* (CH3)3CNH2 adsorbed on Mo(110) precovered with 1.1 PhMe per nm², A = 1.75 nm²: RPBE//rev-vdW-DF2 (remark: the same calculation in rev-vdW-DF2 missed its lab check on clean surfaces) adsorption energy E<sub>ads</sub> (negative = bound) -0.16 eV
* Ti(CH3)Cl3 adsorbed on Al-terminated γ-TiAl(110) precovered with 6.6 C2H5 per nm², A = 1.37 nm²: RPBE//rev-vdW-DF2 (remark: the same calculation in rev-vdW-DF2 missed its lab check on clean surfaces; the surface itself rearranges; an adsorbed state may be short-lived; may include a further rebuilding of the surface) adsorption energy E<sub>ads</sub> (negative = bound) 0.27 eV
* Ir(MeCp)(chd) adsorbed on Ir(211) precovered with 7.7 NH per nm², 1.82 nm² cell, chd: 1,3-cyclohexadiene: rev-vdW-DF2 (remark: this method missed its lab check on clean surfaces; an adsorbate's ring lies on the surface, and has nearly left its metal) adsorption energy E<sub>ads</sub> (negative = bound) -1.80 eV
* HCN adsorbed on Al-terminated θ-CuAl2(001) precovered with 8.2 N per nm², 1.46 nm² cell: optB88-vdW//rev-vdW-DF2 (remark: the same calculation in rev-vdW-DF2 missed its lab check on clean surfaces; the surface itself rearranges; the layer rearranges into a higher form than its reference, and a lower one may exist; the layer has a lower arrangement that the search missed; the search may have missed a lower arrangement of the layer; may include a further rebuilding of the surface) adsorption energy E<sub>ads</sub> (negative = bound) -2.43 eV, adsorption energy difference from the bare surface (positive if weaker) -0.59 eV